Computed values

crystal & space group & functional & remark & highest zone-center phonon [cm⁻¹] \\
\hline
Cu2TlAlS4 & I-42m & PBEsol & without LO-TO splitting & 449 \\